Calculated properties

Task: estimate the DFT (r2SCAN) result for Ti3Ni4Al (space group P4/mmm, no. 123).
Answer: plasma frequency 4.18 eV, root-mean-square Fermi velocity 2.93 ×10⁵ m/s, figure of merit ρ_0λ 8.64 ×10⁻¹⁶ Ω m², minimum plasma energy ħω_p 3.96 eV, maximum Drude plasma frequency 4.59 eV and ρλ product along the best axis 7.36 ×10⁻¹⁶ Ω m²

Q: What does DFT (r2SCAN) give for Sc6CoAs2 (space group P-62m, no. 189)?
A: The DOS(E_F) is 0.54 per eV per atom.

Task: estimate the r2SCAN+rVV10 result for Rb2NaZnCl5 (space group Cmc21, no. 36).
Answer: E_hull 59 meV atom⁻¹, cohesive energy 3.19 eV atom⁻¹ and crystallographic density D_x 2.92 g/cm3

Q: What does DFT (r2SCAN) give for CaSi2O5 (space group P-1, no. 2)?
A: The m*_DOS (electrons) is 0.47 m_e, the effective density of states in the conduction band at 300 K is 8.1e+18 per cm³, the energy separation to the next conduction band is 1.40 eV, the effective hole mass is 4.0 m_e, the m_dh* is 4.7 m_e and the effective DOS N_v (T = 300 K) is 2.5e+20 per cm³.

Q: What does DFT (r2SCAN) give for La4Cd2TlIn (space group R-3m, no. 166)?
A: The Tl 6s orbital occupancy per atom is 1.4, the mean energy of the filled thallium 6s states measured from the Fermi level is -6.64 eV, the Tl 6p orbital occupancy per atom is 2.3, the mean energy of the filled thallium 6p states measured from the Fermi level is -1.28 eV, the In 5s orbital occupancy per atom is 1.2 and the mean energy of the filled indium 5s states measured from the Fermi level is -5.32 eV.

Q: What does DFT (r2SCAN) give for Y2Pt4Al3Sn (space group P-4m2, no. 115)?
A: The zz component of the Y electric-field-gradient tensor in its principal axis system is 5.70 ×10²¹ V/m², the asymmetry parameter of the electric field gradient at Y is 0.27, the zz component of the Sn electric-field-gradient tensor in its principal axis system is -2.41 ×10²¹ V/m² and the asymmetry parameter of the electric field gradient at Sn is 0.00.

Q: What does DFT (r2SCAN) give for Hf6NiBi2 (space group P-62m)?
A: The elastic constant C11 is 208 GPa, the elastic constant C12 is 91.1 GPa, the elastic constant C13 is 79.9 GPa, the elastic constant C33 is 177 GPa and the elastic constant C44 is 81.8 GPa.

Q: What does r2SCAN+U+rVV10 give for FrNiCl3 (space group P63/mmc, no. 194)?
A: The m*_DOS (electrons) is 12 m_e, the effective density of states in the conduction band at 300 K is 1.1e+21 per cm³, the energy separation to the next conduction band of the same spin is 0.00 eV, the effective hole mass is 4.0 m_e, the m_dh* is 7.7 m_e and the effective DOS N_v (T = 300 K) is 5.4e+20 per cm³.

Task: estimate the DFT (r2SCAN) result for Rh5Ga2Si (space group Pbam, no. 55).
Answer: average imaginary part of the interband relative permittivity (800–2500 nm) 47

Q: What does DFT (r2SCAN) give for Zr4NiPd (space group P4/mcc, no. 124)?
A: The smallest nickel–nickel separation d_min is 2.68 Å, the smallest palladium–palladium separation d_min is 2.68 Å and the nearest-neighbour bond length d(Zr–Ni) is 2.74 Å.

Q: What does r2SCAN+U give for Tl3Zn2NiF9 (space group P-3m1, no. 164)?
A: The site-averaged Ni spin moment (incl. induced contributions) is 2 Bohr magnetons.

Task: estimate the DFT (r2SCAN) result for Y2PdAl3 (space group P63/mmc).
Answer: plasma frequency 3.59 eV, root-mean-square Fermi velocity 3.80 ×10⁵ m/s, figure of merit ρ_0λ 15.4 ×10⁻¹⁶ Ω m², minimum plasma energy ħω_p 3.34 eV, maximum Drude plasma frequency 4.05 eV and ρλ product along the best axis 12.0 ×10⁻¹⁶ Ω m²

Task: estimate the DFT (r2SCAN) result for Sr2Zn2Sn (space group C2/m, no. 12).
Answer: R at λ = 450 nm 51 %, R at λ = 550 nm 50 %, R at λ = 633 nm 48 % and R at λ = 650 nm 48 %

Q: What does DFT (r2SCAN) give for MgHfRuIr (space group F-43m, no. 216)?
A: The N(E_F) with SOC is 0.60 per eV per atom and the SOC-corrected cohesive energy is 5.73 eV atom⁻¹.

Q: What does r2SCAN+rVV10 give for C11H16N2O3 (space group P-1, no. 2)?
A: The cell volume per atom is 8.4 Å^3/atom.

Q: What does r2SCAN+rVV10 give for C12H12N2O6 (space group P-1, no. 2)?
A: The average Bader volume of C is 8.9 Å^3, the average Bader volume of H is 4.4 Å^3, the average Bader volume of O is 17.0 Å^3 and the average Bader volume of N is 12.9 Å^3.

Q: What does DFT (r2SCAN) give for La3Ga4Ge (space group I4/mcm)?
A: The real part of the dielectric function at 633 nm is 2.3 and the imaginary dielectric function ε_2(633 nm) is 17.

Task: estimate the DFT (r2SCAN) result for ScCo6Si6 (space group P6/mmm, no. 191).
Answer: average Bader volume of Sc 9.7 Å^3, average Bader volume of Co 11.3 Å^3 and average Bader volume of Si 12.4 Å^3

Task: estimate the DFT (r2SCAN) result for YPt3Ga2 (space group P63/mmc, no. 194).
Answer: reflection dip wavelength λ_dip 470 nm and reflectance at the dip minimum 38 %

Q: What does DFT (r2SCAN) give for Mg5Rh4Ir (space group P4/mmm, no. 123)?
A: The Rh 4d orbital occupancy per atom is 8.8, the mean energy of the filled rhodium 4d states measured from the Fermi level is -1.72 eV, the Ir 5d orbital occupancy per atom is 8.6 and the mean energy of the filled iridium 5d states measured from the Fermi level is -1.93 eV.

Q: What does DFT (r2SCAN) give for KGdTa2O7 (space group P4/mmm)?
A: The cell volume per atom is 14.8 Å^3/atom.

Q: What does r2SCAN shifted to the HSE06 gap give for Cs2RbMgF5 (space group Immm, no. 71)?
A: The refractive index for 589 nm light polarised parallel to the a-axis is 1.52, the refractive index along the b axis at 589 nm is 1.50 and the refractive index for 589 nm light polarised parallel to the c-axis is 1.50.

Q: What does r2SCAN+rVV10 shifted to the HSE06 gap give for SmTbGeCl2 (space group P3m1)?
A: The refractive index n (λ → ∞) is 3.54, the high-frequency relative permittivity is 12.5, the RI at 589 nm is 1.99, the optical anisotropy Δn in the long-wavelength limit is 1.182, the birefringence at 589 nm is 1.468 and the direct absorption onset at α = 1 μm⁻¹ is 0.83 eV.

Q: What does r2SCAN+rVV10 shifted to the HSE06 gap give for Tl2SrBr4 (space group C2/m, no. 12)?
A: The refractive index n (λ → ∞) is 2.04, the high-frequency relative permittivity is 4.18, the RI at 589 nm is 2.12, the optical anisotropy Δn in the long-wavelength limit is 0.063, the birefringence at 589 nm is 0.070 and the Abbe number (ν_d) is 19.

Q: What does r2SCAN+rVV10 give for C4H10N4Si (space group P21, no. 4)?
A: The average Bader volume of Si is 4.4 Å^3, the average Bader volume of C is 13.3 Å^3, the average Bader volume of N is 14.1 Å^3 and the average Bader volume of H is 7.0 Å^3.

Task: estimate the DFT (r2SCAN) result for BiSc2SbO8 (space group Cmmm, no. 65).
Answer: E(VB) − E(VB−1) 0.55 eV

Q: What does DFT (r2SCAN) give for Ca2Cu3Ga4Si (space group P-4m2, no. 115)?
A: The free-carrier plasma energy without interband screening is 5.49 eV, the lowest principal unscreened plasma frequency is 4.24 eV, the position of the lowest plasmon resonance is 13.72 eV, the plasmonic quality factor −ε_1/ε_2 at 633 nm is 0.10, the solar absorptance α_s (opaque) is 36 % and the fraction of daylight transmitted by a 10-nm-thick film is 27 %.

Q: What does DFT (r2SCAN) give for LiIO3 (space group Pna21, no. 33)?
A: The E(VB) − E(VB−1) is 0.00 eV.

Q: What does DFT (r2SCAN) give for La4RhGa3 (space group Pmm2, no. 25) (remark: metallic, and in good metals electrons carry most of the heat)?
A: The bulk/shear modulus ratio is 3.06, the longitudinal speed of sound is 3.46 km s⁻¹, the transverse speed of sound is 1.65 km s⁻¹, the Debye sound velocity v_D is 1.86 km s⁻¹, the Debye temperature is 185 K and the minimum lattice thermal conductivity is 0.42 W m-1 K-1.

Task: estimate the r2SCAN+rVV10 result for MgCdBr4 (space group C2/m, no. 12).
Answer: CBM effective mass 0.35 m_e

Task: estimate the r2SCAN+rVV10 result for Fr2LiPS4 (space group Fddd).
Answer: nearest-neighbour bond length d(P–S) 2.05 Å, nearest-neighbour bond length d(Li–S) 2.38 Å and nearest-neighbour bond length d(Fr–S) 3.53 Å

Q: What does r2SCAN+U give for Ce(OH)2Cl (space group P21/m, no. 11)?
A: The E_hull is 0.0 meV atom⁻¹ and the crystallographic density D_x is 4.43 g/cm3.